orthorhombic Al₂K₂O₂TeS (Pmm2) | SevenNet-0 (machine-learned potential) | average volume per atom: 22.8 Å^3/atom
tetragonal SnCd₂La₅ (I4/mcm), constrained to the La₅Zn₂Sn lattice | PBEsol | mean density of states in a window of roughly ±0.4 eV centred on EF: 1.202 states/eV per atom
orthorhombic SnPbS₂ (Amm2), constrained to the PbSnSe₂ lattice | v2-sregTM (remark: doubtful) | harmonic average of the effective mass of holes over crystal directions: 0.346 m_0
ZrIrAs (P-43m) | HSE06 | mean density of states in a window of roughly ±0.4 eV centred on EF: 0.472 states/eV per atom
hexagonal AlAuNd (P-62m) | PBEsol (remark: doubtful: the run may have ended in a false, metastable or unconverged electronic or spin state) | mean density of states in a window of roughly ±0.2 eV centred on EF: 2.274 states/eV per atom | spin polarization around the Fermi energy: 78.22 % | highest spin moment of any atom: 3.093 μ_B
FeIr3 (P63/mmc) | OFR2 (remark: not the ground state; doubtful) | mean density of states in a window of roughly ±0.2 eV centred on EF: 1.073 states/eV per atom
V3Pb (Cmcm) | HSE06 | θD from the mean sound velocity: 339.1 K
NaCl-type mercury monoxide | HSE12s | mean density of states in a window of roughly ±0.2 eV centred on EF: 0.219 states/eV per atom | average electron speed at the Fermi level: 3.487 10⁵ m/s
Pt3Fe4 (R3) | r2SCAN+rVV10 | mean density of states in a window of roughly ±0.2 eV centred on EF: 0.601 states/eV per atom | spin polarization around the Fermi energy: -53.80 % | highest spin moment of any atom: 3.143 μ_B
orthorhombic RuHfGe (Pnma), biaxially strained by +1% in the (100) plane | AM05 | mean density of states in a window of roughly ±0.4 eV centred on EF: 0.430 states/eV per atom | strain energy: 3.712 meV/atom | average in-plane stress (σxx + σyy)/2 (tensile > 0): 3.687 GPa
trigonal elemental selenium (P3₁21), strained +1.5% in shear between [11-20] and [0001] | mBJ | reflectivity R(λ = 589 nm): 28.84 % | RI at 589 nm: 3.289 | extinction coefficient k at 589 nm: 0.301 | RI at 193 nm: 1.885 | extinction coefficient k at 193 nm: 0.905; vs measured: unstrained Se (hexagonal, P3121): refractive index = 2.5 (in the basal plane, absorption-edge study)
TiTaRe3 (Fmm2) | r2SCAN+rVV10 | mean density of states in a window of roughly ±0.2 eV centred on EF: 0.554 states/eV per atom